Simulation summary

| crystal | space group | method | remark | result |
|---|---|---|---|---|
| CsAgO | I4/mmm | r2SCAN+rVV10 | - | nearest neighbours (Ag–O) 2.05 Å; nearest neighbours (Cs–O) 2.95 Å |
| Tl2GeI2Cl2 | I4/mmm | r2SCAN+rVV10 | - | mean electron effective mass 0.31 m_e |
| BaCu(SeO3)2 | Pmn21 | r2SCAN meta-GGA | - | net magnetic moment 0.10 μB/atom |
| C11H11FN2O | P21 | r2SCAN+rVV10 shifted to the HSE06 gap | - | refractive index at 589 nm (at 39° from a) 1.61; refractive index at 589 nm (along b) 1.79; refractive index at 589 nm (at 44° from c) 1.90 |
| BiNiCrO5 | P-1 | r2SCAN+U | - | quadrupole coupling size (Ni) 5.81 MHz; highest NQR line (Ni) 2.94 MHz; field gradient Vzz (Cr) -7.21 ×10²¹ V/m²; field gradient's asymmetry (Cr) 0.36; quadrupole coupling size (Cr) 26.2 MHz; highest NQR line (Cr) 13.4 MHz |
| WP4O12 | C2/m | HSE06 hybrid DFT | - | computed least direct gap 2.16 eV |
| Sr2FeNpO6 | P21/c | HSE06 hybrid DFT | - | sizes of the largest moments within atomic spheres (Fe) 3.39 μB; sizes of the largest moments within atomic spheres (Np) 1.17 μB |
| Sc5ZrCu4 | P4/mmm | r2SCAN meta-GGA | - | elastic constant (C11) 140 GPa; elastic constant (C12) 61.6 GPa; elastic constant (C13) 60.4 GPa; elastic constant (C33) 135 GPa; elastic constant (C44) 50.2 GPa; elastic constant (C66) 42.7 GPa |
| Sc4Mg3Ni | P4/mmm | r2SCAN meta-GGA | - | electrons per atom (filled shells, Sc 3d) 2.0; band centre from the Fermi level (filled shells, Sc 3d) -1.34 eV; electrons per atom (filled shells, Ni 3d) 8.9; band centre from the Fermi level (filled shells, Ni 3d) -2.19 eV |
| CaHfGe2O7 | C2 | r2SCAN meta-GGA | - | mean Bader basin volume (Ca) 12.3 Å³; mean Bader basin volume (Hf) 10.2 Å³; mean Bader basin volume (Ge) 7.7 Å³; mean Bader basin volume (O) 15.5 Å³ |
| KNa2PuBr6 | R3 | r2SCAN+rVV10 | - | distance to the next valence band of its spin 0.21 eV; distance to the valence top of the other spin 1.78 eV |
| Na2MgNiF6 | P21/c | r2SCAN+U | - | hole mass (along b) 15 m_e; hole mass (at 3° from a) 17 m_e; hole mass (at 3° from the normal to the ab plane) 40 m_e |
| Ba3SiF | C2/m | r2SCAN+rVV10 | - | electrons per atom (filled shells, Ba 5p) 6.0; band centre from the Fermi level (filled shells, Ba 5p) -14.39 eV; electrons per atom (filled shells, Si 3p) 3.8; band centre from the Fermi level (filled shells, Si 3p) -1.48 eV; electrons per atom (filled shells, F 2p) 5.7; band centre from the Fermi level (filled shells, F 2p) -7.19 eV |
| SrMnO3 | C2/c | r2SCAN + spin-orbit coupling | - | magnetic anisotropy constant 0.0078 MJ/m³; magnetic anisotropy energy 0.0030 meV per magnetic atom |
| Be2MnF6 | C2/c | r2SCAN+U | - | mean Bader charge (Be) 1.79 e; mean Bader charge (Mn) 1.67 e; mean Bader charge (F) -0.88 e |
| Li2Cu2TeO6 | C2/m | r2SCAN meta-GGA | - | elastic constant (C11) 147 GPa; elastic constant (C12) 62.3 GPa; elastic constant (C13) 19.9 GPa; elastic constant (C22) 305 GPa; elastic constant (C23) 27.4 GPa; elastic constant (C33) 111 GPa |
| Zr2ZnN | P63/mmc | r2SCAN meta-GGA | - | permittivity at 633 nm (ε1) -0.99; permittivity at 633 nm (ε2) 18 |
| MgZrSb2 | P-3m1 | r2SCAN+rVV10 | - | volume 25.3 Å³/atom |
| HfZr3Pt2 | P4mm | r2SCAN meta-GGA | - | resistivity times mean free path along worst axis 15.7 ×10⁻¹⁶ Ω m² |
| C6H14Cl4N2Pd | P-1 | r2SCAN+rVV10 | - | electron mass (along [1−10]) 1.5 m_e |
| Ti5Si2C3 MAX phase | - | r2SCAN meta-GGA | metallic, and in good metals electrons carry most of the heat | electronic thermal conductivity by Wiedemann Franz at 300 K (PBEsol) 47 W/(m K); bulk over shear modulus 1.31; longitudinal sound speed 9.17 km/s; transverse sound speed 5.64 km/s; mean sound speed 6.23 km/s; Debye temperature 802 K; minimum lattice thermal conductivity 2.1 W/(m K) |
| FeInF5 | Immm | r2SCAN+U | - | volume 15.1 Å³/atom |
| Ni8Sb | I4/mmm | r2SCAN meta-GGA | metallic, and in good metals electrons carry most of the heat | bulk over shear modulus 2.40; longitudinal sound speed 5.70 km/s; transverse sound speed 2.95 km/s; mean sound speed 3.30 km/s; Debye temperature 437 K; minimum lattice thermal conductivity 1.3 W/(m K) |
| Ba5Al2Se8 | Cmce | r2SCAN+rVV10 shifted to the HSE06 gap | - | refractive index at long wavelengths 2.32; electronic permittivity 5.37; refractive index at 589 nm 2.44; birefringence at long wavelengths 0.024; birefringence at 589 nm 0.032; Abbe number 15 |